Simulation summary

| Formula | System | Theory | Remark | +2/+1 trap level above the valence band edge of 4H-SiC [eV] |
|---|---|---|---|---|
| P on Si's site with added H near the interface of nitrided SiO2 on the polar faces of 4H-SiC | 5.8 Å from interface 1 into the 4H-SiC, Si-face (0001) 4H-SiC in contact with nitrided SiO2 | HSE06 | one site in one model; a metastable level; the passivant doesn't stay bonded at the defect; this method missed its lab check | 1.62 |